First-principles data

r2SCAN predicts that bøgvadite (Na2Ba2SrAl4F20) has an electron density of states mass of 0.58 m_e, an effective density of conduction states at 300 K of 1.1e+19 per cm³, a distance to the next conduction band of 0.10 eV, a hole mass of 23 m_e, a hole density of states mass of 11 m_e and an effective density of valence states at 300 K of 9e+20 per cm³. r2SCAN gives ScZr2Zn (Cm) a field gradient Vzz (Sc) of -0.75 ×10²¹ V/m², a field gradient's asymmetry (Sc) of 0.27, a quadrupole coupling size (Sc) of 4.01 MHz, a highest NQR line (Sc) of 0.853 MHz, a field gradient Vzz (Zn) of -2.52 ×10²¹ V/m² and a field gradient's asymmetry (Zn) of 0.46. r2SCAN+rVV10 predicts that K3SmAs2S8 (C2/c) has an elastic constant (C44) of 8.0 GPa, an elastic constant (C55) of 14.5 GPa, an elastic constant (C66) of 9.9 GPa, an elastic constant (C15) of 3.8 GPa, an elastic constant (C25) of 2.1 GPa and an elastic constant (C35) of 10.6 GPa. r2SCAN gives MnPd4Au7 (P-1) a shear modulus of 37.9 GPa, a Young's modulus of 105 GPa, a Poisson ratio of 0.39, a density of 15.7 g/cm³, a hydrostatic bulk modulus of 159 GPa and a universal anisotropy index of 0.94.